Calculated properties

orthorhombic Mg$_{2}$Cd$_{2}$ZnS$_{5}$ in Imm2, no. 44, Cl substituting for S (site 5 of 5), 1 out of 15 by r²SCAN -> cell parameter a 4.028 Å, cell parameter along the b axis 4.042 Å, c-axis length 28.89 Å, avg. dopant–NN distance (4 neighbors) 2.683 Å, lattice volume change on a per-atom basis 2.014 %